Computed values

| compound | system | method | remark | result |
|---|---|---|---|---|
| alpha-quartz silicon(IV) oxide | interstitial H atom next to a Si vacancy defect, charge -3, atom: Si with 5 O at 1.63 to 1.84 Å, 1.8 Å from the defect | DFT-r2SCAN | - | ground-state q_Bader(Si) 3.25 e; Δq_Bader(Si) relative to the pristine bulk 0.02 e |
| Si(111), with one H on each top Si atom | surface Si atom (bonded to 3 Si, and to Mo of the adsorbate; level with the adsorbate-free surface's top heavy atom) beside the adsorbed product of the step Si-H* + MoO2Cl2 → Si-MoO2Cl* + HCl, coverage 0.87 per nm² | r²SCAN on r²SCAN+rVV10 geometries | the product may have lower forms | Bader atomic charge q(Si) in the electronic ground state -0.11 e; net Bader charge of the core-ionized silicon atom, core-hole charge included -1.36 e |